Calculations on BaCu₃Ga₄ [P4/mmm] with PBE yield a volume per atom of 19.4 Å^3/atom.

Calculations on CoPd₂Au₂Cu [Pm] with PBEsol yield a magnetic moment per atom of 0.38 Bohr magnetons per atom.